Calculated properties

compound & symmetry & theory & remark & formation energy from the elements [eV/atom] \\
\hline
Ti$_4$TaCrC$_4$ & P3m1, #156 & r²SCAN & doubtful & -0.66 \\
SrLaAlO$_4$ & I4mm, #107 & MACE-MPA-0 (machine-learned potential) & - & -3.31 \\
Mo$_3$Ru$_4$Co & Cmm2, #35 & vdW-DF & - & 0.09 \\
ReNi5Al & P4/mmm & LDA & doubtful: it includes the strain energy of another functional's geometry & -0.01 \\
Rh$_3$Cd$_2$In & P4/mmm, #123 & LDA & - & -0.21 \\
Mg$_2$SnZnSe$_4$ & C2/m, #12 & r²SCAN & - & -0.90 \\
CuGeS$_3$ & P2$_1$/m, #11 & MS0 & doubtful: it includes the strain energy of another functional's geometry & -0.22 \\
Zr₂Ti₄TaMoGe₄ & I4mm & N12 & - & -0.68 \\
WMoSe4 & Pm & mBEEF & doubtful: it includes the strain energy of another functional's geometry & -0.53 \\
Sr$_2$CoAsO$_6$ & I4/m, #87 & PBEsol & not the ground state & -1.95 \\
Mn5Al6 & Immm & r²SCAN & doubtful & -0.27 \\
Ti$_4$AlC$_2$N$_3$ & R3m, #160 & PET-OMat-S (machine-learned potential) & - & -1.30 \\
HgGeTe & P3m1, #156 & rVV10 & - & -0.03 \\
La2Pd3CuIn4 & P-4m2 & r²SCAN & - & -0.66 \\
Mn$_2$PtPdNi$_4$ & Pmm2, #25 & MACE-MPA-0 (machine-learned potential) & - & -0.18 \\
BaIrGa2 & R-3m & BEEF-vdW & doubtful: it includes the strain energy of another functional's geometry & -0.48 \\
Th3P4-type Sm$_3$S$_4$ & - & PBEsol & - & -2.16 \\
Ru$_4$NiGe$_5$ & C2/m, #12 & HSE06 & - & -0.26 \\
Hf$_3$Ge$_3$S$_2$Se$_{10}$ & Cm, #8 & r2SCAN+D3(BJ) & - & -0.85 \\
CsMg$_2$Hg$_2$As$_3$ & Pmmm, #47 & r2SCAN+D3(BJ) & doubtful: it includes the strain energy of another functional's geometry & -0.48 \\
Ir6Zn3Al2Ga & Cmmm & GAM & doubtful: it includes the strain energy of another functional's geometry & -0.57 \\
SrBi$_2$S$_4$ & R-3m, #166 & vdW-DF-cx & doubtful: it includes the strain energy of another functional's geometry & -0.98 \\
KSrHfNbO$_6$ & F-43m, #216 & HSE06 & - & -3.11 \\
Pb$_5$Se$_6$ & C2/m, #12 & OFR2 & doubtful: it includes the strain energy of another functional's geometry & -0.48 \\
MgPt2Si2 & Cmcm & MACE-MPA-0 (machine-learned potential) & - & -0.69 \\
BeCdHgSe3 & P3m1 & MACE-MPA-0 (machine-learned potential) & - & -0.42 \\
W2Ru7Ir & P3m1 & PBEsol & - & 0.01 \\
Ag$_3$In$_2$ & P-3m1, #164 & MACE-MPA-0 (machine-learned potential) & - & -0.02 \\
B$_3$AlSb$_3$As & Pmm2, #25 & vdW-DF-cx & doubtful: it includes the strain energy of another functional's geometry & 0.26 \\
Zn2BeCd3Se6 & P3m1 & r²SCAN & - & -0.75 \\
Hf$_4$AgIn$_3$ & I4/mmm, #139 & vdW-DF-cx & doubtful: it includes the strain energy of another functional's geometry & -0.16 \\
Fe$_2$Ni$_7$ & P-62m, #189 & PET-OMat-S (machine-learned potential) & - & 0.00 \\